First-principles data

- molybdenite (molybdenum disulphide) [P63/mmc, No. 194], In_Mo center: DFT-HSE06 nearest-neighbour In–S distance, charge state 0 2.55 Å, Δr(In) from the lattice site, q = 0 0.05 Å, nearest-neighbour In–S distance, charge state -1 2.54 Å, Δr(In) from the lattice site, q = -1 0.04 Å, nearest-neighbour In–S distance, charge state -2 2.52 Å, Δr(In) from the lattice site, q = -2 0.05 Å
- 1T-hafnium disulphide [P-3m1, No. 164], In_Hf center: DD-RSH-CAM nearest-neighbour In–S distance, charge state +1 2.42 Å, Δr(In) from the lattice site, q = +1 1.03 Å, nearest-neighbour In–S distance, charge state -1 2.61 Å, Δr(In) from the lattice site, q = -1 0.00 Å
- tungstenite (tungsten disulphide) [P63/mmc, No. 194], In_W center: DFT-HSE06 nearest-neighbour In–S distance, charge state 0 2.54 Å, Δr(In) from the lattice site, q = 0 0.05 Å, nearest-neighbour In–S distance, charge state -1 2.53 Å, Δr(In) from the lattice site, q = -1 0.05 Å, nearest-neighbour In–S distance, charge state -2 2.52 Å, Δr(In) from the lattice site, q = -2 0.05 Å
- hawleyite (cadmium sulphide), In_Cd center: DFT-r2SCAN nearest-neighbour In–S distance, charge state +1 2.46 Å, Δr(In) from the lattice site, q = +1 0.01 Å